When a palladium interstitial defect (Pdᵢ) in ordered GeSe₀.₇₅S₀.₂₅ (No. 2) (an ordered alloy) is calculated with DD-RSH-CAM (remark: a lower state may be missing; a further charge may be stable; this method missed its lab check), the lowest stable defect charge state is 0.00 e.
When Ir on Y's site in rhombohedral YOF (R-3m) is calculated with r²SCAN with HSE06 band edges, the lowest stable defect charge state is -2 e.